Within PBEsol, with HSE06's band energies, rhombohedral MoSe2 [No. 160] is found to have a size of the Seebeck coefficient with 10¹⁸ electrons per cm³, by that model of 440 μV/K, an electrons' density-of-states mass on HSE06's bands of 1.15 mₑ, an acoustic phonons' share of the holes' resistance, to the nearest 5% of 55 %, a momentum relaxation time of holes of 100 fs, a hole mobility along c, where the crystal is tetragonal, trigonal or hexagonal of 120 cm²/(V s) and a hole mobility from full matrix elements, along the best axis of 290 cm²/(V s).